| crystal | space group | system | theory | theoretical electronic band gap [eV] |
|---|---|---|---|---|
| tetragonal Sc₂Cu₂Bi(101) | P4/mbm, #127 | 10.0 Å thick film | DFT-HSE06 | 0.00 |
| ScSiSe3 | R-3 | - | HSE06+D3(BJ) | 2.03 |
| TaNbWMo3 | P21/m | (100) surface, 13.5 Å film | DFT-r2SCAN | 0.00 |
| rhombohedral ZnGa₄As₄S(112̄0) | R3m, #160 | 6.0 Å thick film | DFT-HSE06 | 1.07 |